Calculated properties

Within r2SCAN, Ba₃Sr₂Al₅Sn [P6̄m2] is found to have an average volume of barium atoms by Bader partitioning of 29.7 Å³, an average volume of strontium atoms by Bader partitioning of 24.9 Å³, an average volume of aluminum atoms by Bader partitioning of 28.7 Å³ and an average volume of tin atoms by Bader partitioning of 62.8 Å³.
CaSn₂P₂ [P6₃/mmc] was studied in HSE06, where its calculated bandgap energy equals 0.79 eV.